crystal  case  method  remark  initial-state contribution to the O 1s binding energy shift from the average over O atoms in the defect-free film [eV]  O 1s binding energy shift in the initial-state approximation, relative to the same atom without the defect [eV]
amorphous InGaZnO4 (cooled at 270 K/ps)  O atom (bonded to 2 In and 1 Ga; 2.98 Å from the defect) at interstitial H (charge -1; as H on metal; nearest metals Zn at 1.6 Å, In at 1.8 Å, Zn at 3.0 Å, Ga at 3.2 Å and In at 3.3 Å)  r²SCAN  not checked against measurements; a learned potential made the glass; usually not the lowest form at this charge; includes a lasting rearrangement of the glass; without the cell's charged background, about 0.2 eV higher per unit of positive charge; with the core hole its sign may differ  -0.14  0.28